Simulation summary

| Formula | Symmetry | Method | Calculated Eg [eV] |
|---|---|---|---|
| Sr3Co2RhO9 | C2 | HSE06 | 0.86 |